LiV2O4 (space group Fd-3m)
functional: r2SCAN+U
magnetization M: 0.43 μ_B/atom

KCuAu2S2 (space group P2/c)
functional: r²SCAN
magnetization M: 0.00 μ_B/atom

Rb2BaW2O8 (space group R-3m)
functional: r²SCAN
magnetization M: 0.00 μ_B/atom

MgB2N2 (space group R-3m)
functional: r²SCAN
magnetization M: 0.00 μ_B/atom

CuBC4N4 (space group P-43m)
functional: r2SCAN+rVV10
magnetization M: 0.00 μ_B/atom

Ti2Al (space group Cmmm)
functional: r²SCAN
magnetization M: 0.52 μ_B/atom

VWNF5 (space group P4cc)
functional: r2SCAN+rVV10
magnetization M: 0.26 μ_B/atom

lithium orthoarsenate (space group I-42m)
functional: r²SCAN
magnetization M: 0.00 μ_B/atom

Nb2Ni9Zn (space group P-3m1)
functional: GGA-PBEsol
magnetization M: 0.00 μ_B/atom

Na4MgCo2O7 (space group C2)
functional: r2SCAN+U
magnetization M: 0.00 μ_B/atom

Ca3Pd4B4C3 (space group I4/mmm)
functional: r2SCAN+rVV10
magnetization M: 0.00 μ_B/atom

Hf2Ti3Ni2Os3 (space group Immm)
functional: r²SCAN
magnetization M: 0.00 μ_B/atom